First-principles data

Crystal; Space group; Case; Method; Remark; Result
SnGe; R-3m, no. 166; -; GGA-PBE; doubtful; mean density of states in a window of roughly ±0.2 eV centred on E_F 0.062 states/eV per atom
WMoSi4(100) slab; C2/m, no. 12; d_slab = 3.9 Å; LDA; -; mean density of states in a window of roughly ±0.2 eV centred on E_F 1.147 states/eV per atom
In2TeSe; -; film, in (110) orientation,, ~9 Å thick ({100} of the parent cubic lattice); LDA; -; mean density of states in a window of roughly ±0.2 eV centred on E_F 0.445 states/eV per atom
TaRuCoAl(110) slab; P4mm, no. 99; d_slab = 8.8 Å; GGA-PBE; doubtful; mean density of states in a window of roughly ±0.2 eV centred on E_F 0.446 states/eV per atom
LiBi(110) slab; P4/mmm, no. 123; d_slab = 11.8 Å; rSCAN; doubtful; mean density of states in a window of roughly ±0.2 eV centred on E_F 0.308 states/eV per atom
CoCuGeSi(010) slab; Pmn21, no. 31; d_slab = 16.9 Å; WC; -; mean density of states in a window of roughly ±0.2 eV centred on E_F 0.488 states/eV per atom
PdSe2(110) slab; Pa-3, no. 205; d_slab = 8.8 Å; GGA-PBE; -; mean density of states in a window of roughly ±0.2 eV centred on E_F 0.576 states/eV per atom
PtPdGe2; Pmc21, no. 26; -; BLYP; -; mean density of states in a window of roughly ±0.2 eV centred on E_F 0.244 states/eV per atom
TaW(010) slab; Cmmm, no. 65; d_slab = 9.2 Å; LDA; -; mean density of states in a window of roughly ±0.2 eV centred on E_F 0.813 states/eV per atom
beta-Ag2Te(001) slab; P21/c, no. 14; d_slab = 11.6 Å; GGA-PBE; doubtful; mean density of states in a window of roughly ±0.2 eV centred on E_F 0.039 states/eV per atom
VNbO4(100) slab; P-421m, no. 113; d_slab = 4.7 Å; GGA-PBEsol; -; "mean density of states in a window of roughly ±0.2 eV centred on E_F 0.461 states/eV per atom; spin polarisation of the electronic states near the Fermi level 97.86 %; maximum local spin moment 1.672 Bohr magnetons"
TiTaO4; Cmmm; (010) surface, 10.1 Å film; r2SCAN+rVV10; -; "mean density of states in a window of roughly ±0.2 eV centred on E_F 0.347 states/eV per atom; spin polarisation of the electronic states near the Fermi level 88.06 %; maximum local spin moment 0.625 Bohr magnetons"